Simulation summary

tetragonal Lu2SbPO8 (space group P-42m) by r2SCAN meta-GGA (remark: doubtful: two programs disagree under PBEsol) => mean distance from Sb to its 4 nearest neighbours 1.891 Å
monoclinic Ga2Al6P6BiSb (space group Cm) by r2SCAN meta-GGA => mean distance from Sb to its 4 nearest neighbours 2.587 Å, mean distance from Bi to its 4 nearest neighbours 2.628 Å
Be2SnSiSb3As (space group P1) by r2SCAN meta-GGA => mean distance from Sb to its 4 nearest neighbours 2.583 Å
monoclinic Zn4Sb3PI4 (space group Cm) by rev-vdW-DF2 => mean distance from Sb to its 4 nearest neighbours 2.702 Å, mean distance from P to its 4 nearest neighbours 2.485 Å
monoclinic InGaAl4Sb6 (space group Cm) by HSE06 hybrid DFT => mean distance from Sb to its 4 nearest neighbours 2.697 Å
orthorhombic Cs4Mg2Cd2SbAs3 (space group Fmm2) by r2SCAN meta-GGA => mean distance from Sb to its 4 nearest neighbours 2.929 Å
monoclinic YScTa2Ir4Sb4 (space group Pm) by HSE06 hybrid DFT => mean distance from Sb to its 4 nearest neighbours 2.725 Å
monoclinic In2AlPSb2 (space group Pm) by r2SCAN meta-GGA => mean distance from Sb to its 4 nearest neighbours 2.769 Å
monoclinic Hf3ZrNi4Ga2Sb2 (space group C2) by HSE06 hybrid DFT => mean distance from Sb to its 4 nearest neighbours 2.572 Å
monoclinic Ga4AlBN4BiSb (space group Cm) by r2SCAN meta-GGA => mean distance from Sb to its 4 nearest neighbours 2.585 Å, mean distance from Bi to its 4 nearest neighbours 2.599 Å
Mg4Ga2BiSbN8 (space group Pm) by r2SCAN meta-GGA => mean distance from Sb to its 4 nearest neighbours 2.012 Å, mean distance from Bi to its 4 nearest neighbours 2.131 Å
monoclinic Pt2BiSbAs2 (space group P21) by r2SCAN meta-GGA => mean distance from Sb to its 4 nearest neighbours 2.669 Å, mean distance from Bi to its 4 nearest neighbours 2.734 Å
orthorhombic Mg4BiSbP2O12 (space group Amm2) by HSE06 hybrid DFT => mean distance from Sb to its 4 nearest neighbours 2.090 Å
monoclinic GaAl3As2Sb2 (space group Pm) by r2SCAN meta-GGA => mean distance from Sb to its 4 nearest neighbours 2.645 Å